Computed values

[r2SCAN] intermetallic VPdPt14 [No. 123]: net magnetic moment = 0.01 μB/atom
[r2SCAN+rVV10] C14H24FeKN8 [No. 87]: magnetisation = 0.026 T
[r2SCAN+U] NiTe2O5 [No. 62]: bulk over shear modulus = 2.12, longitudinal sound speed = 4.04 km/s, transverse sound speed = 2.17 km/s, mean sound speed = 2.43 km/s, Debye temperature = 297 K, minimum lattice thermal conductivity = 0.79 W/(m K)
[r2SCAN+U] bismuth uranium oxide BiU3O4 [No. 123]: quadrupole coupling size (O) = 0.569 MHz, highest NQR line (O) = 0.165 MHz
[r2SCAN] HfPS [No. 71]: unscreened plasma energy of free electrons = 1.88 eV, least unscreened plasma energy over polarisations = 0.82 eV, lowest plasmon = 20.75 eV, sunlight absorbed by an opaque piece = 62 %, daylight through a 10 nm film = 47 %, width of hyperbolic range = 0.33 eV
[r2SCAN] calcium palladium germanide CaPd2Ge2 [No. 129]: absorption of a small sphere in water (400 to 700 nm) = 37 μm²/μm³, absorption of a small sphere in water (700 to 1350 nm) = 3.5 μm²/μm³
[r2SCAN] Fe8Zn [I4/mmm]: log moment slope with log volume = 0.56, hydrostatic bulk modulus = 164 GPa
[r2SCAN] intermetallic IrZn6 [No. 225]: mean Bader charge (Ir) = -1.12 e, mean Bader charge (Zn) = 0.19 e